DFT results

When Pt2Cu3Zn (P21/m) is calculated with r²SCAN, the unscreened plasma frequency is 5.82 eV, the RMS Fermi velocity is 7.38 ×10⁵ m/s, the ρλ is 11.6 ×10⁻¹⁶ Ω m², the lowest plasma frequency ω$_{p}$ is 5.51 eV, the largest principal plasma frequency is 6.26 eV and the resistivity scaling figure of merit ρλ for the best axis is 10.8 ×10⁻¹⁶ Ω m².
We ran r²SCAN on Sc$_{2}$Fe$_{3}$Sn (P6$_{3}$/mmc, #194) and found that its orbital-resolved DOS at E$_{F}$ for Sc 3d (eV⁻¹ per Sc atom) is 0.20, its orbital-resolved DOS at E$_{F}$ for Fe 3d (eV⁻¹ per Fe atom) is 0.40, its orbital-resolved DOS at E$_{F}$ for Sn 5s (eV⁻¹ per Sn atom) is 0.023 and its orbital-resolved DOS at E$_{F}$ for Sn 5p (eV⁻¹ per Sn atom) is 0.12.
We ran r2SCAN+rVV10 on Y$_{2}$AsI$_{2}$ (P$\bar{3}$m1, #164) and found that its distance between the nearest yttrium and arsenic atoms is 2.85 Å and its distance between the nearest yttrium and iodine atoms is 3.13 Å.
We ran r2SCAN+rVV10 shifted to the HSE06 gap on CuPaSn$_{2}$S$_{5}$ (Cmc2$_{1}$, #36) and found that its RI (long-wavelength limit) is 3.03, its ε$_{inf}$ is 9.21, its n at 589 nm is 3.61, its long-wavelength birefringence is 0.232, its 589 nm birefringence is 0.373 and its direct absorption onset at α = 1 μm⁻¹ is 1.64 eV.
We ran r²SCAN on GaSn (Pmmn, #59) and found that its lightness in the CIE L*a*b* color space is 93, its CIELAB a* (+ red, − green) is 1, its b* coordinate in CIELAB colour space is -2 and its C* (CIELAB color) is 2.
We ran r²SCAN on NpSnF$_{6}$ (Fm$\bar{3}$m, #225) and found that its net magnetic moment μ is 0.00 μ_B/atom.
We ran r²SCAN on Ti2Co4GaGe (R-3m) and found that its mean Ti Bader volume is 9.1 Å3, its mean Co Bader volume is 13.0 Å3, its mean Ga Bader volume is 12.9 Å3 and its mean Ge Bader volume is 14.6 Å3.
When Fr3Sr2F7 (I4/mmm) is calculated with r²SCAN, the calculated E$_{g}$ (direct) is 6.23 eV, the calculated fundamental gap including spin–orbit effects is 6.03 eV and the calculated smallest direct gap including spin–orbit coupling (SOC) is 6.07 eV.
When KNaZrCl$_{6}$ (P$\bar{3}$1c, #163) is calculated with r2SCAN+rVV10, the distance between the nearest zirconium and chlorine atoms is 2.48 Å, the distance between the nearest sodium and chlorine atoms is 2.76 Å and the distance between the nearest potassium and chlorine atoms is 3.08 Å.
We ran r²SCAN on Y$_{2}$Pd$_{4}$AlGe$_{3}$ (P$\bar{4}$m2, #115) and found that its distance between the nearest palladium and germanium atoms is 2.43 Å, its distance between the nearest palladium and aluminum atoms is 2.51 Å and its distance between the nearest yttrium and germanium atoms is 3.18 Å.
We ran r²SCAN on In$_{7}$GeIrO$_{8}$ (F$\bar{4}$3m, #216) and found that its density-of-states mass of conduction electrons is 0.13 m_e, its N$_{c}$ at 300 K is 1.2e+18 per cm³, its energy distance from the lowest conduction band to the next is 2.89 eV, its hole effective mass m$_{h}$* is 5.2 m_e, its hole DOS effective mass is 26 m_e and its effective valence band density of states (300 K) is 3.3e+21 per cm³.
We ran r²SCAN on BaPt6Ga12 (R-3m) and found that its unscreened plasma frequency is 1.97 eV, its RMS Fermi velocity is 3.61 ×10⁵ m/s, its ρλ is 49.4 ×10⁻¹⁶ Ω m², its lowest plasma frequency ω$_{p}$ is 1.82 eV, its largest principal plasma frequency is 2.23 eV and its resistivity scaling figure of merit ρλ for the best axis is 39.0 ×10⁻¹⁶ Ω m².